DFT results

When Mo(N(CH3)2)4* → Mo(CH3NCH2)(N(CH3)2)3* + H* on C-precovered Mo(110) (9.1 C/nm²) (simulation cell of 1.75 nm² in the surface plane) is calculated with rev-vdW-DF2 (remark: this method missed its lab check on clean surfaces' barriers; the surface itself rearranges; the layer rearranges into a lower form than its reference; the layer has a lower arrangement that the search missed; counts from the reactant's rearranged layer; may include a further rebuilding of the surface), the reverse reaction barrier with respect to separately adsorbed products is 1.46 eV.